With PBEsol ΔSCF on r2SCAN+rVV10 geometries, we obtain for a C atom (in C3H6O; bonded to O and 2 C, and to C of the surface) of reacted acetone (turned into C4H9O (with CH3 from the slab, on Si)) on amorphous SiO2 surface with OSiMe3 and OH densities of 2.1 and 2.1 nm⁻², respectively (coverage 0.69 per nm²) (remark: its lab check passed, but had no case like this; one small patch, and a learned potential made the glass; the surface is metastable, as it has a lower form; other products may be lower) a core-level C 1s binding energy (from the vacuum level of the adsorbate-free surface, calibrated to one measured line) of 291.46 eV.